{"compound": "hydroxylated wurtzite ZnO(0001), with 5.6 bridging OH per nm²", "system": "surface Zn atom (bonded to 5 O; 1.1 Å below the adsorbate-free surface's top heavy atom; one of 2 alike) beside intact adsorbed aniline, coverage 0.92 per nm²", "method": "PBEsol ΔSCF on r2SCAN+rVV10 geometries", "remark": "the slab has an unscreened polarization field; the slab's own field lowers the top's lines by roughly 0.2 eV against the substrate's; a bond of the surface opens", "Zn 2p3/2 binding energy shift relative to the substrate peak [eV]": -0.08}